formula, symmetry, case, functional, result
triclinic Ag2Zn2F7, "P-1, No. 2", -, r2SCAN, magnetisation 0.075 T
Zr2TaRu5B2, P4/mbm, 99Ru Mössbauer spectrum, r2SCAN, mean isomer shift against Ru metal -0.14 mm/s
triclinic LaIrO5, "P-1, No. 2", -, HSE06, sizes of the largest moments within atomic spheres (Ir) 0.65 μB; sizes of the largest moments within atomic spheres (O) 0.19 μB
KPbCeCl6, P-31c, -, r2SCAN+U, "sizes of spin moments (with spin-orbit coupling, Ce) 0.98 μB; net spin moment (with spin-orbit coupling) 0.99 μB per formula unit"
orthorhombic SrGdCuTe2S, "Cmcm, No. 63", -, HSE06, calculated least direct gap 1.68 eV; calculated band gap with spin-orbit coupling 0.98 eV
tetragonal vanadium antimonate (VSbO4), "I41md, No. 109", -, GW (G₀W₀@HSE06), calculated least direct gap 2.75 eV; calculated band gap with spin-orbit coupling 2.14 eV; distance between the two spins' valence tops 2.11 eV; distance between the two spins' conduction bottoms 0.27 eV; quasiparticle weight at valence top 0.75; quasiparticle weight at conduction bottom 0.82
trigonal Ba3La2MoO9, "P-3m1, No. 164", -, HSE06, calculated least direct gap 3.46 eV; calculated band gap with spin-orbit coupling 3.34 eV
monoclinic SrCa3Ag, "Cm, No. 8", -, r2SCAN, mean Bader basin volume (Sr) 28.8 Å³; mean Bader basin volume (Ca) 32.5 Å³; mean Bader basin volume (Ag) 64.7 Å³
orthorhombic Sc12Co5Sn, "Immm, No. 71", -, r2SCAN, plasma frequency 1.60 eV; rms Fermi velocity 1.79 ×10⁵ m/s; resistivity times mean free path 39.6 ×10⁻¹⁶ Ω m²; lowest plasma frequency 1.25 eV; highest plasma frequency 2.02 eV; resistivity times mean free path along best axis 28.1 ×10⁻¹⁶ Ω m²
orthorhombic LaNi2Al2, "Fddd, No. 70", -, r2SCAN, quadrupole coupling size (Ni) 19.4 MHz; highest NQR line (Ni) 10.6 MHz; field gradient Vzz (Al) 2.70 ×10²¹ V/m²; field gradient's asymmetry (Al) 0.36; quadrupole coupling size (Al) 9.56 MHz; highest NQR line (Al) 2.80 MHz
monoclinic MgNiP2O7, "P21/c, No. 14", -, HSE06, sizes of the largest moments within atomic spheres (Ni) 1.75 μB
BiI3-type iron(III) chloride, -, -, r2SCAN+U+rVV10, elastic constant (C15) -1.0 GPa
orthorhombic Sc5Pt6Sn, "Immm, No. 71", -, r2SCAN, states at the Fermi level per eV per atom of its element (Sc 3d) 0.47; states at the Fermi level per eV per atom of its element (Pt 5d) 0.24; states at the Fermi level per eV per atom of its element (Sn 5s) 0.075; states at the Fermi level per eV per atom of its element (Sn 5p) 0.46
tetragonal Cu3CrSe4, "I-42m, No. 121", -, r2SCAN, volume 21 Å³/atom
BiSbF8, P21/m, -, r2SCAN+rVV10, field gradient Vzz (Bi) 31.6 ×10²¹ V/m²; field gradient's asymmetry (Bi) 0.27; quadrupole coupling size (Bi) 323 MHz; highest NQR line (Bi) 53.5 MHz; field gradient Vzz (Sb) 3.88 ×10²¹ V/m²; field gradient's asymmetry (Sb) 0.32
orthorhombic MnSn2SbTe5, "Cmc21, No. 36", -, r2SCAN+rVV10, formation energy -0.2 eV/atom